LaNiCuSi (P63mc) (on the lattice of SrNiCuSi) was studied in revTPSS, where its density of states within about 0.2 eV of the Fermi energy equals 0.708 states/eV per atom. orthorhombic Mn₅Ru (Cmmm, No. 65) was studied in vdW-DF (remark: doubtful: the run may have ended in a false, metastable or unconverged electronic or spin state), where its density of states within about 0.2 eV of the Fermi energy equals 1.627 states/eV per atom, its electron spin polarization in an energy window around E_F equals 3.90 % and its largest single-site spin moment (m_max) equals 0.111 μB. Within HSE03+SOC, BaAu2Sb2 (P21/m) is found to have a density of states within about 0.2 eV of the Fermi energy of 0.306 states/eV per atom. SrCu2Al (R-3m) was studied in MS0, where its density of states within about 0.2 eV of the Fermi energy equals 0.456 states/eV per atom and its average band velocity magnitude at E_F equals 6.808 10⁵ m/s. ScMoSnN (P63mc) was studied in optB88-vdW, where its density of states within about 0.2 eV of the Fermi energy equals 0.324 states/eV per atom. Within LDA, L12 NbRu3 (Pm-3m) is found to have a density of states within about 0.2 eV of the Fermi energy of 1.040 states/eV per atom and an average band velocity magnitude at E_F of 5.104 10⁵ m/s. Within GGA-PBEsol, hexagonal VIrNi (P6₃/mmc, No. 194) is found to have a density of states within about 0.2 eV of the Fermi energy of 0.968 states/eV per atom, a G_VRH of 119.5 GPa, a VRH-averaged elastic modulus E of 314.8 GPa, a C11 of 478.9 GPa, a C12 of 239.8 GPa and a C13 of 139.7 GPa. Within OFR2, YRuZn2 (I4/mmm) is found to have a density of states within about 0.2 eV of the Fermi energy of 0.372 states/eV per atom and an average band velocity magnitude at E_F of 6.089 10⁵ m/s. Within TASK, hexagonal KTlGe (P6̄m2, No. 187) is found to have a density of states within about 0.2 eV of the Fermi energy of 0.082 states/eV per atom. Within r²SCAN, trigonal MgLaPt₂P₂ (P3̄m1, No. 164) (keeping the MgLaNi₂P₂ lattice) is found to have a density of states within about 0.2 eV of the Fermi energy of 0.327 states/eV per atom. Within GGA-PBEsol, cubic PtPd₆Ag (Fm3̄m, No. 225) is found to have a density of states within about 0.2 eV of the Fermi energy of 1.501 states/eV per atom, a G_VRH of 59.92 GPa, a VRH-averaged elastic modulus E of 163.7 GPa, a C11 of 249.8 GPa, a C12 of 180.7 GPa and a C44 of 86.68 GPa. orthorhombic MgScTiCSn (Pmmm, No. 47) (+1.5% [010] uniaxial strain) was studied in LDA, where its density of states within about 0.2 eV of the Fermi energy equals 0.585 states/eV per atom, its strain energy equals 2.093 meV atom⁻¹ and its uniaxial stress (tension positive) equals 2.642 GPa.